Simulation summary

According to DFT-r2SCAN, tetragonal Pd3Sr2Ge4Si (space group No. 115) has an unscreened Drude plasma energy of 4.34 eV, a lowest bare plasma energy over all polarisations of 2.33 eV, an energy of the lowest plasmon mode of 13.27 eV, a plasmonic figure of merit −ε′/ε″ at 633 nm of 0.50, a solar absorptivity of the opaque material of 38 % and a visible light transmittance of a 10 nm film of 36 %.
At the DFT-r2SCAN level, YZr2Rh (space group P4mm) shows an unscreened Drude plasma energy of 3.75 eV, a lowest bare plasma energy over all polarisations of 3.11 eV, an energy of the lowest plasmon mode of 11.90 eV, a plasmonic figure of merit −ε′/ε″ at 633 nm of 0.29, a solar absorptivity of the opaque material of 40 % and a visible light transmittance of a 10 nm film of 26 %.
At the DFT-r2SCAN level, monoclinic ZnPtSr2 (space group No. 11) shows an unscreened Drude plasma energy of 3.79 eV, a lowest bare plasma energy over all polarisations of 2.80 eV, an energy of the lowest plasmon mode of 6.64 eV, a plasmonic figure of merit −ε′/ε″ at 633 nm of 0.18, a solar absorptivity of the opaque material of 44 % and a visible light transmittance of a 10 nm film of 39 %.
According to DFT-r2SCAN, hexagonal Sn2GaSc6 (space group No. 189) has an unscreened Drude plasma energy of 2.00 eV, a lowest bare plasma energy over all polarisations of 1.36 eV, an energy of the lowest plasmon mode of 14.05 eV, a solar absorptivity of the opaque material of 52 %, a visible light transmittance of a 10 nm film of 29 % and a bandwidth of hyperbolic dispersion of 0.00 eV.
At the r2SCAN+rVV10 level, monoclinic AuAgSb4 (space group No. 14) shows an unscreened Drude plasma energy of 4.63 eV, a lowest bare plasma energy over all polarisations of 4.53 eV, an energy of the lowest plasmon mode of 15.14 eV, a plasmonic figure of merit −ε′/ε″ at 633 nm of 0.31, a solar absorptivity of the opaque material of 34 % and a visible light transmittance of a 10 nm film of 15 %.
According to DFT-r2SCAN, monoclinic Mg4Y3S8 (space group No. 12) has an unscreened Drude plasma energy of 2.55 eV, a lowest bare plasma energy over all polarisations of 1.48 eV, an energy of the lowest plasmon mode of 1.27 eV, a threshold photon energy ħω_ib for interband absorption of 3.77 eV, an energy width of the transparent range above the plasmon of 2.51 eV and a solar absorptivity of the opaque material of 78 %.
At the DFT-r2SCAN level, trigonal Ga2ZnRh3 (space group No. 164) shows an unscreened Drude plasma energy of 5.08 eV, a lowest bare plasma energy over all polarisations of 4.70 eV, an energy of the lowest plasmon mode of 19.17 eV, a solar absorptivity of the opaque material of 46 %, a visible light transmittance of a 10 nm film of 26 % and a bandwidth of hyperbolic dispersion of 0.00 eV.
According to DFT-r2SCAN, monoclinic Pt3RhTa (space group No. 15) has an unscreened Drude plasma energy of 3.35 eV, a lowest bare plasma energy over all polarisations of 2.77 eV, a solar absorptivity of the opaque material of 37 %, a visible light transmittance of a 10 nm film of 16 %, a bandwidth of hyperbolic dispersion of 0.00 eV and an average interband ε₂ between 800 and 2500 nm of 56.
At the r2SCAN+U level, SrYNiO4 (space group I4mm) shows an unscreened Drude plasma energy of 2.06 eV, a lowest bare plasma energy over all polarisations of 0.82 eV, an energy of the lowest plasmon mode of 1.76 eV, an energy width of the transparent range above the plasmon of 0.00 eV, a solar absorptivity of the opaque material of 76 % and a visible light transmittance of a 10 nm film of 83 %.
At the DFT-r2SCAN level, tetragonal ZnCuZr4 (space group No. 97) shows an unscreened Drude plasma energy of 3.03 eV, a lowest bare plasma energy over all polarisations of 2.69 eV, an energy of the lowest plasmon mode of 16.11 eV, a plasmonic figure of merit −ε′/ε″ at 633 nm of 0.45, a solar absorptivity of the opaque material of 35 % and a visible light transmittance of a 10 nm film of 22 %.
According to DFT-r2SCAN, ScMgGaAl (space group Pmmm) has an unscreened Drude plasma energy of 5.22 eV, an energy of the lowest plasmon mode of 14.24 eV, a solar absorptivity of the opaque material of 41 %, a visible light transmittance of a 10 nm film of 15 %, a bandwidth of hyperbolic dispersion of 0.00 eV and an average interband ε₂ between 800 and 2500 nm of 20.
According to r2SCAN+rVV10, tetragonal Au2CuLa4Sb8 (space group No. 121) has an unscreened Drude plasma energy of 4.44 eV, a lowest bare plasma energy over all polarisations of 2.18 eV, an energy of the lowest plasmon mode of 13.85 eV, a solar absorptivity of the opaque material of 47 %, a visible light transmittance of a 10 nm film of 28 % and a bandwidth of hyperbolic dispersion of 0.00 eV.
At the r2SCAN+rVV10 level, orthorhombic Y2LaTe3 (space group No. 71) shows an unscreened Drude plasma energy of 4.63 eV, a lowest bare plasma energy over all polarisations of 3.82 eV, an energy of the lowest plasmon mode of 15.31 eV, a plasmonic figure of merit −ε′/ε″ at 633 nm of 0.42, a solar absorptivity of the opaque material of 47 % and a visible light transmittance of a 10 nm film of 73 %.
According to DFT-r2SCAN, tetragonal ZnNi2Mg (space group No. 123) has an unscreened Drude plasma energy of 5.05 eV, a lowest bare plasma energy over all polarisations of 4.42 eV, an energy of the lowest plasmon mode of 12.20 eV, a plasmonic figure of merit −ε′/ε″ at 633 nm of 0.62, a solar absorptivity of the opaque material of 37 % and a visible light transmittance of a 10 nm film of 36 %.
According to DFT-r2SCAN, BaPt2Sb2 (space group C2/m) has an unscreened Drude plasma energy of 4.08 eV, a lowest bare plasma energy over all polarisations of 2.42 eV, an energy of the lowest plasmon mode of 12.77 eV, a plasmonic figure of merit −ε′/ε″ at 633 nm of 0.20, a solar absorptivity of the opaque material of 45 % and a visible light transmittance of a 10 nm film of 40 %.
According to DFT-r2SCAN, Ca2Au3Ga4Ge (space group P-4m2) has an unscreened Drude plasma energy of 5.25 eV, a lowest bare plasma energy over all polarisations of 4.02 eV, an energy of the lowest plasmon mode of 12.83 eV, a plasmonic figure of merit −ε′/ε″ at 633 nm of 0.61, a solar absorptivity of the opaque material of 33 % and a visible light transmittance of a 10 nm film of 29 %.